DFT results

formula; symmetry; system; method; remark; result
(001)-oriented Sc₂AlAs₃ surface; Immm, orthorhombic; thickness t = 11.5 Å; PBE; -; "average nearest-neighbor distance 2.609 angstrom; film thickness t from the outermost nuclear positions 9.874 angstrom; minimum distance between any two atoms 2.566 angstrom"
NbW₃Se₃STe₄; Pm, monoclinic; -; PBE+D3(BJ); doubtful; DOS within ~0.4 eV of EF 0.309 states/eV per atom